With rev-vdW-DF2, we obtain for the (010) surface of Sc3TeSe (P21/m) (slab thickness = 7.8 Å) an electron work function of 3.6 eV.
With r2SCAN, we obtain for the (001) surface of PoSe3 (Im-3m) (14.7 Å film) (remark: doubtful: the k-mesh, or the interpolation on it, may be too coarse) an electron work function of 5.2 eV.
With LDA, we obtain for a (100) film of MgScHf (about 8 Å thick) an electron work function of 2.9 eV.
Calculations on the (110) surface of intermetallic MgRhNiIn (F-43m) (slab thickness = 6.6 Å) with r²SCAN+rVV10 yield an electron work function of 4.4 eV.
With HSE03, we obtain for the (11-20) surface of rubidium palladium fluoride (RbPdF6) (R-3m) (slab thickness = 11.6 Å) an electron work function of 9.9 eV.
With PBEsol, we obtain for the (010) surface of intermetallic NiAuZn3 (P21/m) (slab thickness = 5.5 Å) an electron work function of 4.6 eV.
With r²SCAN+rVV10, we obtain for the (11-20) surface of intermetallic Co2AgCu (R3m) (slab thickness = 6.5 Å) an electron work function of 4.3 eV.
Calculations on the (100) surface of intermetallic Ni3Al2 (Fdd2) (slab thickness = 4.2 Å) with HSE06 yield an electron work function of 4.7 eV.
Calculations on the (110) surface of CrFeSi (F-43m) (9.4 Å film) with LDA yield an electron work function of 4.9 eV.
With r2SCAN, we obtain for the (110) surface of ZrCu2Ga (Fm-3m) (6.5 Å film) an electron work function of 4.4 eV.
With MGGAC, we obtain for the (100) surface of intermetallic Sc2Co2Zn (Immm) (slab thickness = 11.8 Å) an electron work function of 3.9 eV.
With HISS, we obtain for the (100) surface of yttrium germanide (Y3Ge2) (P4/mbm) (slab thickness = 7.5 Å) an electron work function of 3.0 eV.